DFT results

| formula | space group | case | functional | heat of formation [eV/atom] | experiment |
|---|---|---|---|---|---|
| LiCuAl | P-3m1 | - | r²SCAN | -0.23 | - |
| ZnPt17S36 | P2/m | - | HSE06+D3 | -0.40 | - |
| Cs2NaTaTe4 | Fddd | - | r2SCAN+rVV10 | -0.94 | - |
| CsRbBa2Hf2Ta2O12 | Amm2 | - | r²SCAN | -3.22 | - |
| Ba2ZnP2 | Ibam | - | r²SCAN | -1.11 | - |
| CsBiO2 | Pbcm | - | r²SCAN | -1.42 | - |
| aluminum(II) oxide (AlO) | P6_3/mmc | - | r²SCAN | -2.45 | - |
| Tl11Nb8Se16 | R3m | - | r2SCAN+rVV10 | -0.76 | - |
| Rb2PtGe2 | P-1 | - | r2SCAN+rVV10 | -0.27 | - |
| Cd3GeAs2S2 | I-4m2 | - | r²SCAN | -0.47 | - |
| MgPtTe4 | P2/m | - | r2SCAN+rVV10 | -0.44 | - |
| Os2B3 | P6_3/mmc | - | r²SCAN | -0.15 | - |
| Nb2RuIrAu2 | P2/m | - | GGA-PBEsol | -0.19 | - |
| La4PoTe5 | Pmc2_1 | - | r2SCAN+rVV10 | -1.83 | - |
| Sr6Mn2Fe2O13 | Cmmm | - | r2SCAN+U | -2.60 | - |
| AgZn6AlTe2S6 | Fmm2 | - | r²SCAN | -0.81 | - |
| Y3Ru2ZnN | Fd-3m | - | r²SCAN | -0.72 | - |
| KTa2Mo2Si8N16 | Amm2 | - | r²SCAN | -1.15 | - |
| CrSi2-type WAl2 | P6222 | no spin | r²SCAN | -0.02 | - |
| BaBeSiO2F4 | P2_1 | - | r²SCAN | -3.59 | - |
| KCu32Ag6 | P-3m1 | - | r²SCAN | 0.06 | - |
| Hf10SnO21 | P-1 | - | r²SCAN | -3.62 | - |
| Zr4Pb3C3 | R-3m | - | r²SCAN | -0.71 | - |
| SrB2O3F2 | P31m | - | r²SCAN | -3.19 | - |
| beta-antimony tribromide | - | - | r2SCAN+rVV10 | -0.66 | SbBr3 (phase not stated): formation enthalpy = -62 kcal/mol, or -0.672 eV/atom (298 K) |
| Li2PtAl | F-43m | - | r²SCAN | -0.73 | - |
| ScIn22MoSe30S6 | Cm | - | r2SCAN+rVV10 | -0.67 | - |
| Ti2InN | R-3m | - | r²SCAN | -1.08 | - |
| Hf3C2Sb2 | R-3m | - | r²SCAN | -0.82 | - |
| Zr3Al3C5 | P6_3/mmc | - | r²SCAN | -0.69 | - |
| CuBSeS | Pna2_1 | - | r²SCAN | -0.30 | - |
| Zn7Sn(SH)8Cl8 | P1 | - | r²SCAN | -0.79 | - |